DFT results

Compound; Space group; System; Functional; Result
Sn6Al2PN; No. 12; -; r²SCAN; "mass density 6.127 g cm⁻³; mean distance to the closest neighbouring atom 2.637 angstrom; unit cell dimension a 11.45 angstrom; lattice parameter b 3.500 angstrom; lattice parameter c 11.02 angstrom; lattice angle β of the conventional cell 95.15 deg"
FeCo4Pt6Rh; No. 25; -; vdW-DF; net spin moment 1.05 Bohr magnetons per atom
ZrV2WN2; No. 11; -; PET-MAD-S 1.6 (machine-learned potential); mean atomic volume 11.9 Å³/atom
In4GaScN6; No. 143; -; r²SCAN; calculated energy gap 1.21 eV
FeCoPtNi; No. 10; biaxial ε∥ = +1%, (100) plane; vdW-DF-C09; calculated energy gap 0.00 eV
Sn5S2SeTe2; C2/m; -; r²SCAN; mean bond length between the Sn site and its 6 nearest neighbours 3.044 angstrom
BaSrIn4O8; No. 6; pressurized to 4 GPa; GGA-PBEsol; harmonic average of the effective mass of holes over crystal directions 1.407 m₀
SrTiIrGa; No. 216; -; GGA-PBEsol; calculated energy gap 0.39 eV